Calculated properties

[LAK on r2SCAN geometries] cubic SrTiO3 (Pm-3m) with a 12.5% Sb fraction on the Ti sublattice (2.1×10²¹ cm⁻³), non-SOC calculation, ordered array of neutral impurities, host at its undoped r2SCAN lattice constants (remark: not checked against measurements): calculated host Eg without dopants = 2.488 eV
[HSE06 on r2SCAN geometries] amorphous Ga-Zn-O with Ga:Zn = 5:1, O atom (bonded to 2 Ga and 1 Zn; 3.77 Å from the defect) at interstitial H (charge +1; as a hydroxyl; nearest metals Ga at 2.4 Å, Ga at 2.5 Å, Ga at 2.5 Å, Zn at 3.0 Å and Ga at 3.1 Å) (remark: such values missed their lab check; a learned potential made the glass): ¹⁷O C_Q = 6.44 MHz
[ωB97M-V//ωB97X-D3(BJ)] La(OAc)3⁻(g) → La(OAc)2(g) + OAc⁻(g) (remark: not checked against measurements; the ion is at best metastable): dissociation energy at 0 K = 2.67 eV
[PBEsol ΔSCF on r2SCAN+rVV10 geometries] GaN(0001) with 75% NH2 and 25% NH3 on the top-layer Ga sites, surface N atom (bonded to 3 H and Ga; donating 2 H bonds to N, donating an H bond to O; 0.1 Å below the adsorbate-free surface's top heavy atom) beside reacted hexafluoroacetylacetone (enol) (split into C5HF6O2 (with no bond to the surface) and H (on N)), surface coverage 0.95 nm⁻² (remark: its lab check passed, but had no case like this; the slab has an unscreened polarization field; the slab's own field lowers the top's lines by roughly 0.2 eV against the substrate's; other products may be lower): EB(N 1s) (adsorbate-free surface E_vac = 0, calibrated to one experimental line) = 403.14 eV, ΔEB(N 1s) relative to the substrate line = 1.99 eV
[rev-vdW-DF2//r2SCAN+rVV10] α-quartz SiO2(10-10) with 7.6 vicinal silanols per nm², after replacing 7.6 OH per nm² by Cl, reaction OH(surface) + HCl(g) → Cl(surface) + H2O(g), surface unit cell of 1.31 nm² (remark: not checked against measurements): average reaction energy from zero to this coverage = 0.41 eV, avg. reaction energy, initial coverage 5.4 nm⁻², final coverage as stated = 0.38 eV
[rev-vdW-DF2] Si(110) with every atop Si site capped by one H atom, ordered monolayer of the alkene C10H20 (Si-H* + R-CH=CH2 → Si-CH2CH2R*, R = octyl) (remark: this kind of calculation missed its lab check): packing density with the lower energy per molecule (3.19 vs. 4.79) = 3.19 molecules/nm²
[r2SCAN-D4/SMD//B3LYP-D4] the aqueous cleavage of the Sn-O bond of SnF3-OSn(OH)3 (a cluster model of SnO2) by H2O2 (keeping its O-O bond), 3 further explicit waters, etchant at 1 mol/L, a path on which the metal first binds the new group (remark: this method missed its lab check; the metal has fewer neighbors than in many solids, so may react far more easily than its film; the metal may hold too few waters; ωB97M-V's barriers on metals are below measured ones; forms with a further bridge, which can be much lower, were left out): ΔG‡ at 25 °C (maximum rise in G from the reactants or any prior on- or off-path minimum) = 59.2 kJ mol⁻¹, per-bond log10 TST rate (rate in s⁻¹) for 1 M etchant at T = 25 °C = 2.4
[rev-vdW-DF2//r2SCAN+rVV10] clean rutile GeO2(110) surface after O → 2 F exchange at 3.7 O sites per nm², reaction O(surface) + F2(g) → 2 F(surface) + 1/2 O2(g), surface unit cell of 1.07 nm² (remark: not checked against measurements; sensitive to the slab's thickness): average reaction energy from zero to this coverage = -4.12 eV
[binary-encounter-Bethe (BEB) theory on G0W0 levels//ωB97X-D3(BJ)] gaseous CrBr4, name: chromium tetrabromide (remark: not checked against measurements): electron-impact TICS at 100 eV = 18.9 Å², electron-impact TICS at 200 eV = 14.6 Å², electron-impact TICS at 500 eV = 8.38 Å², electron-impact TICS at 1000 eV = 5.04 Å²
[HISS] antiferrodistortive SrTiO3, vanadium on the Ti site, M_tot = 1 μ_B at q = 0, M_tot = 2 μ_B at q = -1 (remark: depends on the cell's size; may include a distortion of the host itself; such values missed their lab check): E_rel (q = 0, from the q = -1 geometry) = 1.20 eV, electron–phonon coupling strength (Huang–Rhys factor) in charge state 0, from the geometry of charge state -1 = 25, effective harmonic phonon energy of the q = 0 potential energy curve in the 0/-1 configuration coordinate diagram = 41 meV, E_rel (q = -1, from the q = 0 geometry) = 1.27 eV, electron–phonon coupling strength (Huang–Rhys factor) in charge state -1, from the geometry of charge state 0 = 28, effective harmonic phonon energy of the q = -1 potential energy curve in the 0/-1 configuration coordinate diagram = 40 meV
[r2SCAN+rVV10] freestanding ZrO2 membrane with (011) faces and 8 cation layers, derived from the polar oIII polymorph (Pca2_1), Ps along c, 1 × (OH⁻ on the + face, H⁺ on the − face) adsorbed per cell of area 38 Å² (remark: not checked against measurements; the bare film is only metastable): E_ads per charge pair put on the faces of the bare film by taking up H2O (negative if favourable) = -2.824 eV
[HSE06] near-interfacial V_O center in the SiO2 (amorphous)/β-Ga2O3(-201) stack, distance to interface 2 = 5.8 Å, in a-SiO2, Si coordination number 2 (remark: one site in one model; a metastable level; not converged with the cell's size; this method missed its lab check; includes rebonding): mass-weighted distortion ΔQ (+1/0) = 33.7 amu^½ Å